Computed values

| Crystal | System | Method | Remark | Result |
|---|---|---|---|---|
| a-InGaZnO (In:Ga:Zn = 1:3:2) | In atom (bonded to 5 O; 3.95 Å from the defect) at interstitial H (charge +1; as a hydroxyl; nearest metals Zn at 2.4 Å, Zn at 2.5 Å, Ga at 2.6 Å, Zn at 2.7 Å and In at 2.7 Å) | LAK on r²SCAN geometries | such values missed their lab check, which had only other elements; a learned potential made the glass | quadrupole coupling C_Q of ¹¹⁵In -165 MHz |
| amorphous In-Ga-Zn oxide (In:Ga:Zn = 4:2:3) | In atom (bonded to 6 O; to 5 O without the defect; 2.05 Å from the defect) at an O vacancy (charge +2; the missing O was bonded to 3 In and 1 Ga; nearest metals In at 2.0 Å, In at 2.4 Å, In at 2.7 Å, Ga at 2.9 Å and In at 3.2 Å) | LAK on r²SCAN geometries | such values missed their lab check, which had only other elements; a learned potential made the glass; the sign means little, as η is near 1 | quadrupole coupling C_Q of ¹¹⁵In -169 MHz |
| amorphous InGaZnO4 quenched at 270 K/ps | In atom (bonded to 4 O and 1 H; to 5 O without the defect; 1.94 Å from the defect) at an O vacancy holding one H (charge +1; as H on metal; the missing O was bonded to 2 In and 1 Ga; nearest metals Ga at 1.5 Å, In at 2.2 Å, In at 2.7 Å, Ga at 3.5 Å and Ga at 3.6 Å) | DFT (r2SCAN) | such values missed their lab check, which had only other elements; a learned potential made the glass | quadrupole coupling C_Q of ¹¹⁵In -120 MHz; field-gradient asymmetry η 0.83 |
| amorphous In-Zn oxide (In:Zn = 5:1) | In atom (bonded to 5 O and 1 H; to 5 O without the defect; 2.02 Å from the defect) at interstitial H (charge -1; as H on metal; nearest metals In at 2.0 Å, In at 2.0 Å, In at 2.7 Å, In at 3.1 Å and In at 3.2 Å) | HSE06 on r²SCAN geometries | such values missed their lab check, which had only other elements; a learned potential made the glass; usually not the lowest form at this charge; includes a lasting rearrangement of the glass | quadrupole coupling C_Q of ¹¹⁵In 95 MHz |
| amorphous In-Ga mixed oxide with a molar In-to-Ga ratio of 1:1 | In atom (bonded to 5 O and 1 H; to 5 O without the defect; 1.98 Å from the defect) at interstitial H (charge -1; as H on metal; nearest metals In at 1.7 Å, In at 2.0 Å, Ga at 3.2 Å, Ga at 3.5 Å and In at 3.5 Å) | DFT (r2SCAN) | such values missed their lab check, which had only other elements; a learned potential made the glass; usually not the lowest form at this charge; includes a lasting rearrangement of the glass | quadrupole coupling C_Q of ¹¹⁵In -197 MHz; field-gradient asymmetry η 0.56 |
| a-InGaZnO (In:Ga:Zn = 1:2:1) | In atom (bonded to 6 O at 2.08 to 2.48 Å), quenched structure 4, no defects | HSE06 on r²SCAN geometries | such values missed their lab check, which had only other elements; a learned potential made the glass | quadrupole coupling C_Q of ¹¹⁵In 225 MHz |
| amorphous In-Ga mixed oxide with a molar In-to-Ga ratio of 3:1 | In atom (neighbours O at 2.12, 2.15, 2.15, 2.27 and 2.38 Å; H at 1.80 Å; nearest metal In at 3.30 Å; 1.8 Å from the defect) at interstitial H (charge -1; as H on metal; nearest metals In at 1.8 Å, In at 1.9 Å, Ga at 2.8 Å, Ga at 3.2 Å and In at 3.5 Å) | HSE06 on r²SCAN geometries | such values missed their lab check, which had only other elements; a learned potential made the glass; usually not the lowest form at this charge | quadrupole coupling C_Q of ¹¹⁵In -194 MHz; field-gradient asymmetry η 0.87 |
| a-InGaZnO (In:Ga:Zn = 3:2:1) | In atom (bonded to 5 O at 2.06 to 2.34 Å), quenched structure 2, no defects | HSE06 on r²SCAN geometries | such values missed their lab check, which had only other elements; a learned potential made the glass | quadrupole coupling C_Q of ¹¹⁵In -228 MHz |
| a-InGaZnO (In:Ga:Zn = 5:1:6) | In atom (bonded to 6 O at 2.12 to 2.29 Å), quenched structure 4, no defects | LAK on r²SCAN geometries | such values missed their lab check, which had only other elements; a learned potential made the glass; the sign means little, as η is near 1 | quadrupole coupling C_Q of ¹¹⁵In 101 MHz |
| a-InGaZnO (In:Ga:Zn = 10:1:1) | In atom (neighbours O at 2.07, 2.09, 2.21 and 2.37 Å; H at 1.78 Å; nearest metal Zn at 3.15 Å; 1.78 Å from the defect) at an O vacancy holding two H (charge 0; as two H on metals; the missing O was bonded to 3 In and 1 Zn; nearest metals In at 2.1 Å, In at 2.2 Å, Zn at 2.3 Å, In at 3.1 Å and In at 3.2 Å) | DFT (r2SCAN) | such values missed their lab check, which had only other elements; a learned potential made the glass | quadrupole coupling C_Q of ¹¹⁵In 239 MHz; field-gradient asymmetry η 0.33 |
| amorphous In2O3 (a-In2O3) | In atom (bonded to 6 O at 2.03 to 2.59 Å), quenched structure 4, no defects | LAK on r²SCAN geometries | such values missed their lab check, which had only other elements; a learned potential made the glass | quadrupole coupling C_Q of ¹¹⁵In -268 MHz |
| a-InGaZnO (In:Ga:Zn = 4:1:1) | In atom (bonded to 6 O; 2.11 Å from the defect) at an O vacancy (charge +2; the missing O was bonded to 3 In and 1 Ga; nearest metals Ga at 1.6 Å, In at 2.1 Å, In at 2.5 Å, In at 2.8 Å and In at 3.3 Å) | LAK on r²SCAN geometries | such values missed their lab check, which had only other elements; a learned potential made the glass | quadrupole coupling C_Q of ¹¹⁵In -113 MHz |
| amorphous In-Zn oxide (In:Zn = 2:1) | In atom (bonded to 6 O; 3.81 Å from the defect) at an O vacancy (charge 0; the missing O was bonded to 3 In; nearest metals In at 1.7 Å, In at 1.8 Å, In at 2.8 Å, In at 3.3 Å and In at 3.7 Å) | DFT (r2SCAN) | such values missed their lab check, which had only other elements; a learned potential made the glass | quadrupole coupling C_Q of ¹¹⁵In -300 MHz; field-gradient asymmetry η 0.68 |
| a-InGaZnO (In:Ga:Zn = 5:1:3) | In atom (bonded to 5 O; 3.92 Å from the defect) at an O vacancy (charge 0; the missing O was bonded to 3 In and 1 Zn; nearest metals In at 1.7 Å, In at 1.8 Å, In at 2.7 Å, Zn at 2.7 Å and In at 3.6 Å) | HSE06 on r²SCAN geometries | such values missed their lab check, which had only other elements; a learned potential made the glass | quadrupole coupling C_Q of ¹¹⁵In -127 MHz |
| a-InGaZnO (In:Ga:Zn = 2:1:2) | In atom (bonded to 6 O; 2.87 Å from the defect) at interstitial H (charge +1; as a hydroxyl; nearest metals In at 2.5 Å, Ga at 2.7 Å, In at 2.7 Å, In at 2.9 Å and Ga at 2.9 Å) | DFT (r2SCAN) | such values missed their lab check, which had only other elements; a learned potential made the glass | quadrupole coupling C_Q of ¹¹⁵In -186 MHz; field-gradient asymmetry η 0.46 |
| a-InGaZnO (In:Ga:Zn = 2:1:1) | In atom (bonded to 5 O; 2.83 Å from the defect) at interstitial H (charge +1; as a hydroxyl; nearest metals Zn at 2.2 Å, Ga at 2.4 Å, Zn at 2.4 Å, In at 2.6 Å and In at 2.8 Å) | HSE06 on r²SCAN geometries | such values missed their lab check, which had only other elements; a learned potential made the glass | quadrupole coupling C_Q of ¹¹⁵In -185 MHz |